At the rev-vdW-DF2 level, trigonal In3GaSe4 (P3m1, no. 156) shows a calculated widest DOS gap near the Fermi level EF of 0.202 eV and a calculated occupied-unoccupied gap of 0.202 eV.
According to PBE+D3(BJ), Va_Mg^{0} in trigonal MgGeN2 (P3m1, no. 156) (36-atom host supercell, chemical potentials taken from the elemental phases) (remark: doubtful: it includes the strain energy of another functional's geometry) has a formation energy of 6.17 eV.
At the rev-vdW-DF2 level, Va_Te^{0} (site 8 of 8) in monoclinic Ge2BiSb3Te8 (Pm, no. 6) (28 atoms/cell) shows a calculated occupied-unoccupied gap of 0.106 eV.
At the LDA level, a neutral In vacancy in Hf2InC MAX phase (P63/mmc) (32-atom cell, from the pure elements) shows a formation energy of 3.04 eV.
According to PBEsol, trigonal MnZnSe2(11-20) surface (P3m1, no. 156) (6.1 Å thick layer) has an ionisation energy of 5.00 eV.
According to PBE, Va_W^{0} in cubic HfZrW4 (F-43m, no. 216) (24 atoms/cell) has a mean radial displacement of the defect's first coordination shell (positive outward) of -0.078 Å and a maximum host-atom displacement Δr_max of 0.088 Å.
At the PBE level, cubic Fe6PtNi (Fm-3m, no. 225) shows a lattice constant a of 7.346 Å.
At the PET-OMat-S (machine-learned potential) level, monoclinic Pt4NiPd3Si8 (Pm, no. 6) shows a V/N of 14.9 Å3/atom.
According to r2SCAN, a sheet of SnPt2S2Te2Se2 has an E_form of -0.41 eV per atom.
At the PBE+D3(BJ) level, a two-dimensional (2D) nanosheet of monoclinic TaSnS4 (P2/m, no. 10) (1 ML) shows a workfunction of 5.53 eV.
According to MACE-MPA-0+D3(BJ) (machine-learned potential), orthorhombic MgTiN2(001) surface (Pnma, no. 62) (3.6 Å thick layer) has a γ_surf of 1.94 J/m².
At the r2SCAN level, a neutral Hf vacancy in HfSiC2 (P63mc) (32-atom cell, from the pure elements) (remark: doubtful: it includes the strain energy of another functional's geometry) shows a formation energy of 8.01 eV.
In the lab, ZnO (phase not stated) shows an electron affinity of 4.1 eV (from conduction band level relative to vacuum). According to HSE06@PBE, the (100) surface of ZnO (P42/mnm) (11.0 Å film) has an electron affinity χ of 4.50 eV.
At the PET-OMat-S (machine-learned potential) level, triclinic Zn3CdHg2S6 (P1, no. 1) shows an E_form of -0.55 eV per atom.
At the PBE level, a (010) thin film of Ga2Se3 (~12 Å thick, outermost Se replaced by S) shows an avg. NN distance rNN of 2.367 Å, a thickness between the outermost atoms of 10.02 Å and a minimum distance d_min from a substitution site to any atom in the rest of the slab of 2.224 Å.
According to HSE06@PBE, pyrite-type PtP2 has a calculated direct band gap of 2.129 eV.